Simulation summary

Compound  System  Method  Remark  Log10 of the rate constant of the reaction from the adsorbed state in s⁻¹ (250 °C)
Cu (111), bare  reaction [C4H11O3Si]* + HfCp(NMe2)3 → NMe2* + [C4H11O3Si]Hf(C5H5)(NMe2)2* (HfCp(NMe2)3 = (cyclopentadienyl)tris(dimethylamido)hafnium) at a full inhibitor layer of butyltrihydroxysilane (bound by Si(nBu)(OH)3 → SiC4H11O3* + ½ H2; 5.4 per nm²), cell footprint 1.48 nm², gas pressure set to 10 Pa  transition-state theory on rev-vdW-DF2//r²SCAN+rVV10  not checked against measurements; a surface atom is drawn up, over an unknown barrier; an inhibitor lifts off the surface, over an unknown barrier; from a constrained structure, not a true saddle; the reference layer relaxed to a lower form; with estimated vibrations  -25.0